Computed values

Q: What does r2SCAN give for Ba1 Pt1 Zn1 (space group P6_3/mmc)?
A: The polarization-averaged intraband plasma energy is 4.067 eV, the bare in-plane plasma frequency ωp,ab is 4.374 eV, the ħω_p,c is 3.371 eV, the direction-averaged resistivity scaling figure of merit (ρ0λ) is 22.09 10⁻¹⁶ Ω m², the ρ0λ within the basal plane is 19.64 10⁻¹⁶ Ω m² and the ρ × λ parallel to the c axis is 29.46 10⁻¹⁶ Ω m².

Task: estimate the PBEsol result for Hf1 Nb1 Pd1 (space group P4/nmm) (remark: doubtful).
Answer: polarization-averaged intraband plasma energy 4.094 eV and bare in-plane plasma frequency ωp,ab 4.162 eV

Q: What does PBEsol give for Mo1 Ti1 Zn4 (space group F-43m)?
A: The polarization-averaged intraband plasma energy is 2.492 eV, the direction-averaged resistivity scaling figure of merit (ρ0λ) is 24.01 10⁻¹⁶ Ω m², the Poisson's ratio (Hill) is 0.257, the speed of sound (longitudinal, polycrystalline) is 5.826 km s⁻¹, the transverse acoustic velocity vT in polycrystalline form is 3.331 km s⁻¹ and the Debye temperature from elastic wave velocities is 459.2 K.

Q: What does PBEsol give for Ag1 Cu4 Sr1 (space group F-43m)?
A: The polarization-averaged intraband plasma energy is 4.426 eV, the direction-averaged resistivity scaling figure of merit (ρ0λ) is 14.49 10⁻¹⁶ Ω m², the Poisson's ratio (Hill) is 0.363, the speed of sound (longitudinal, polycrystalline) is 4.024 km s⁻¹, the transverse acoustic velocity vT in polycrystalline form is 1.864 km s⁻¹ and the Debye temperature from elastic wave velocities is 250.5 K.

Q: What does PBEsol give for C1 Ga1 Mg3 (space group Pm-3m)?
A: The polarization-averaged intraband plasma energy is 5.833 eV, the direction-averaged resistivity scaling figure of merit (ρ0λ) is 12.00 10⁻¹⁶ Ω m², the Poisson's ratio (Hill) is 0.233, the speed of sound (longitudinal, polycrystalline) is 6.371 km s⁻¹, the transverse acoustic velocity vT in polycrystalline form is 3.760 km s⁻¹ and the Debye temperature from elastic wave velocities is 485.1 K.

Task: estimate the PBEsol result for Ag2 Cu1 Ru1 (space group I-4m2).
Answer: polarization-averaged intraband plasma energy 3.102 eV, bare in-plane plasma frequency ωp,ab 3.235 eV, ħω_p,c 2.816 eV, direction-averaged resistivity scaling figure of merit (ρ0λ) 13.29 10⁻¹⁶ Ω m², ρ0λ within the basal plane 12.63 10⁻¹⁶ Ω m² and ρ × λ parallel to the c axis 14.85 10⁻¹⁶ Ω m²

Q: What does PBEsol give for B1 Mo1 W1 (space group Cmcm) (remark: doubtful)?
A: The polarization-averaged intraband plasma energy is 5.560 eV.

Q: What does PBEsol give for Mg4ZnGa (space group P4/mmm)?
A: The polarization-averaged intraband plasma energy is 8.253 eV, the bare in-plane plasma frequency ωp,ab is 8.329 eV, the ħω_p,c is 8.099 eV, the direction-averaged resistivity scaling figure of merit (ρ0λ) is 9.006 10⁻¹⁶ Ω m², the ρ0λ within the basal plane is 8.967 10⁻¹⁶ Ω m² and the ρ × λ parallel to the c axis is 9.085 10⁻¹⁶ Ω m².

Task: estimate the r2SCAN result for ZrSnTe (space group P4/nmm) (remark: doubtful: the k-mesh, or the interpolation on it, may be too coarse).
Answer: polarization-averaged intraband plasma energy 2.026 eV, bare in-plane plasma frequency ωp,ab 2.429 eV, ħω_p,c 0.721 eV, direction-averaged resistivity scaling figure of merit (ρ0λ) 65.93 10⁻¹⁶ Ω m², ρ0λ within the basal plane 46.99 10⁻¹⁶ Ω m² and ρ × λ parallel to the c axis 340.2 10⁻¹⁶ Ω m²

Q: What does PBEsol give for Ge2 La1 Ru1 (space group R-3m) (remark: doubtful)?
A: The polarization-averaged intraband plasma energy is 4.380 eV, the bare in-plane plasma frequency ωp,ab is 4.909 eV and the ħω_p,c is 3.059 eV.

Task: estimate the r2SCAN result for Al1 N2 Nb2 V1 (space group Imm2).
Answer: polarization-averaged intraband plasma energy 3.465 eV and direction-averaged resistivity scaling figure of merit (ρ0λ) 15.05 10⁻¹⁶ Ω m²

Q: What does r2SCAN give for As1 In3 N1 Sb1 (space group P3m1) (+0.5% uniaxial deformation along [1-100]) (remark: doubtful)?
A: The polarization-averaged intraband plasma energy is 2.005 eV.

Q: What does PBEsol give for AgPdZn2 (space group P4/mmm)?
A: The polarization-averaged intraband plasma energy is 8.077 eV, the bare in-plane plasma frequency ωp,ab is 8.261 eV, the ħω_p,c is 7.697 eV, the direction-averaged resistivity scaling figure of merit (ρ0λ) is 8.018 10⁻¹⁶ Ω m², the ρ0λ within the basal plane is 7.826 10⁻¹⁶ Ω m² and the ρ × λ parallel to the c axis is 8.433 10⁻¹⁶ Ω m².

Task: estimate the PBEsol result for Al1 Au2 Zr1 (space group P4/mmm) (using the Au2AgAl cell parameters).
Answer: polarization-averaged intraband plasma energy 6.490 eV, bare in-plane plasma frequency ωp,ab 7.233 eV, ħω_p,c 4.661 eV, direction-averaged resistivity scaling figure of merit (ρ0λ) 8.400 10⁻¹⁶ Ω m², ρ0λ within the basal plane 6.739 10⁻¹⁶ Ω m² and ρ × λ parallel to the c axis 16.57 10⁻¹⁶ Ω m²

Task: estimate the r2SCAN result for HfZrPd2 (space group Pmmm) (on the lattice of HfZrAu2) (remark: doubtful).
Answer: polarization-averaged intraband plasma energy 5.954 eV

Task: estimate the PBEsol result for TiHf2V (space group F-43m) (remark: doubtful).
Answer: polarization-averaged intraband plasma energy 5.421 eV and direction-averaged resistivity scaling figure of merit (ρ0λ) 5.981 10⁻¹⁶ Ω m²

Q: What does r2SCAN give for Cu3 Ru1 (space group Pm-3m)?
A: The polarization-averaged intraband plasma energy is 4.597 eV and the direction-averaged resistivity scaling figure of merit (ρ0λ) is 9.279 10⁻¹⁶ Ω m².

Task: estimate the r2SCAN result for La3 S1 Te2 (space group P-3m1) (6 GPa) (remark: doubtful: two programs disagree under PBEsol).
Answer: polarization-averaged intraband plasma energy 4.012 eV and ħω_p,c 4.302 eV

Q: What does r2SCAN give for C1 Cd1 Y3 (space group Pm-3m)?
A: The polarization-averaged intraband plasma energy is 2.203 eV and the direction-averaged resistivity scaling figure of merit (ρ0λ) is 16.36 10⁻¹⁶ Ω m².

Q: What does PBEsol give for Ga2NP (space group P3m1) (+1.2% biaxial strain in the (10-10) plane)?
A: The polarization-averaged intraband plasma energy is 1.879 eV, the direction-averaged resistivity scaling figure of merit (ρ0λ) is 69.83 10⁻¹⁶ Ω m², the strain-induced change in total energy is 3.013 meV/atom and the average in-plane stress (tensile positive) is 2.552 GPa.

Task: estimate the PBEsol result for Pt2 W1 (space group I4/mmm).
Answer: polarization-averaged intraband plasma energy 2.435 eV, bare in-plane plasma frequency ωp,ab 2.640 eV, ħω_p,c 1.962 eV, direction-averaged resistivity scaling figure of merit (ρ0λ) 31.94 10⁻¹⁶ Ω m², ρ0λ within the basal plane 28.91 10⁻¹⁶ Ω m² and ρ × λ parallel to the c axis 40.41 10⁻¹⁶ Ω m²

Task: estimate the PBEsol result for Nb2Mo3Al (space group R-3m) (remark: doubtful).
Answer: polarization-averaged intraband plasma energy 4.215 eV and ħω_p,c 3.862 eV

Q: What does r2SCAN give for Mo1 Nb1 Ru4 (space group P-6m2)?
A: The polarization-averaged intraband plasma energy is 4.429 eV, the bare in-plane plasma frequency ωp,ab is 3.797 eV, the ħω_p,c is 5.479 eV, the direction-averaged resistivity scaling figure of merit (ρ0λ) is 14.62 10⁻¹⁶ Ω m², the ρ0λ within the basal plane is 18.23 10⁻¹⁶ Ω m² and the ρ × λ parallel to the c axis is 10.48 10⁻¹⁶ Ω m².

Q: What does PBEsol give for PtIrSi (space group P4/nmm)?
A: The polarization-averaged intraband plasma energy is 4.719 eV, the bare in-plane plasma frequency ωp,ab is 4.813 eV, the ħω_p,c is 4.526 eV, the direction-averaged resistivity scaling figure of merit (ρ0λ) is 11.55 10⁻¹⁶ Ω m², the ρ0λ within the basal plane is 11.19 10⁻¹⁶ Ω m² and the ρ × λ parallel to the c axis is 12.35 10⁻¹⁶ Ω m².

Task: estimate the PBEsol result for C1 Sc1 Zr3 (space group Pm-3m).
Answer: polarization-averaged intraband plasma energy 3.610 eV, direction-averaged resistivity scaling figure of merit (ρ0λ) 12.31 10⁻¹⁶ Ω m², Poisson's ratio (Hill) 0.278, speed of sound (longitudinal, polycrystalline) 6.092 km s⁻¹, transverse acoustic velocity vT in polycrystalline form 3.380 km s⁻¹ and Debye temperature from elastic wave velocities 417.9 K

Q: What does r2SCAN give for Mo1 Nb3 Ru2 (space group P4/mmm)?
A: The polarization-averaged intraband plasma energy is 3.741 eV, the bare in-plane plasma frequency ωp,ab is 3.940 eV, the ħω_p,c is 3.306 eV, the direction-averaged resistivity scaling figure of merit (ρ0λ) is 14.08 10⁻¹⁶ Ω m², the ρ0λ within the basal plane is 12.80 10⁻¹⁶ Ω m² and the ρ × λ parallel to the c axis is 17.60 10⁻¹⁶ Ω m².

Q: What does PBEsol give for Cu4 Ir1 Nb1 (space group F-43m) (remark: doubtful: two programs disagree under PBEsol)?
A: The polarization-averaged intraband plasma energy is 2.166 eV.

Q: What does r2SCAN give for Al2 Ga1 N2 P1 (space group P3m1) (-1.5% uniaxial deformation along [11-20]) (remark: doubtful)?
A: The polarization-averaged intraband plasma energy is 1.632 eV.

Task: estimate the r2SCAN result for Si1 Zn5 (space group P-62m) (using the Cu5Si cell parameters).
Answer: polarization-averaged intraband plasma energy 9.908 eV, bare in-plane plasma frequency ωp,ab 9.527 eV, ħω_p,c 10.63 eV, direction-averaged resistivity scaling figure of merit (ρ0λ) 6.410 10⁻¹⁶ Ω m², ρ0λ within the basal plane 6.787 10⁻¹⁶ Ω m² and ρ × λ parallel to the c axis 5.770 10⁻¹⁶ Ω m²

Task: estimate the r2SCAN result for CaZn2Ge2 (space group C2/m) (on the lattice of SrZn2Ge2) (remark: doubtful).
Answer: polarization-averaged intraband plasma energy 1.655 eV

Q: What does r2SCAN give for WMo (space group Fd-3m)?
A: The polarization-averaged intraband plasma energy is 7.483 eV and the direction-averaged resistivity scaling figure of merit (ρ0λ) is 8.332 10⁻¹⁶ Ω m².

Task: estimate the PBEsol result for ZrIrAuZn (space group I-4m2) (remark: doubtful).
Answer: polarization-averaged intraband plasma energy 1.640 eV, ħω_p,c 1.395 eV, ρ0λ within the basal plane 76.69 10⁻¹⁶ Ω m² and ρ × λ parallel to the c axis 65.35 10⁻¹⁶ Ω m²